DFT results

| Formula | Symmetry | System | Method | Result |
|---|---|---|---|---|
| Ru2Co2Ag | I4mm | - | PBEsol+SOC | density of states N(E) averaged over approximately EF ± 0.2 eV 1.280 states/eV per atom; maximum site-projected spin moment 0.748 μB; highest atom-resolved orbital moment mL in absolute value 0.028 μB |
| Mg2PdAu3Zn10 | Cm | - | PBEsol | density of states N(E) averaged over approximately EF ± 0.4 eV 0.279 states/eV per atom |
| NiAgPd2In2 | P3m1 | +1% biaxial strain in the (11-20) plane | PBEsol | density of states N(E) averaged over approximately EF ± 0.2 eV 0.450 states/eV per atom; ΔE vs. the undeformed cell 2.164 meV/atom; half-trace of the in-plane stress tensor (compression negative) 2.091 GPa |
| Zr2AgNi3In2 | P-4m2 | -1.5% uniaxial strain along [001] | r2SCAN | unit cell dimension a 4.516 Å; cell parameter along the c axis 6.412 Å; ρ 8.837 g/cm3; mean NN distance 2.734 Å; shortest Ni nearest-neighbour distance 2.698 Å; longest Ni bond length in the first coordination shell 3.206 Å |
| VMoSiGe3 | Cm | - | PBEsol | density of states N(E) averaged over approximately EF ± 0.4 eV 0.353 states/eV per atom |
| Co2Pt5Ni3Si5 | R3m | - | PBEsol | formation energy from the elements -0.22 eV/atom |
| MnPt3Ni12 | P4/mmm | - | r2SCAN | single-crystal elastic constant C13 168.0 GPa; single-crystal elastic constant C33 292.6 GPa; single-crystal elastic constant C44 125.0 GPa; maximum site-projected spin moment 3.695 μB; Poisson's ratio (Hill) 0.302; longitudinal sound velocity vl (polycrystalline) 5.360 km s⁻¹ |
| Rh3Zn2In | P4/mmm | - | HSE06 | bulk modulus B 181 GPa |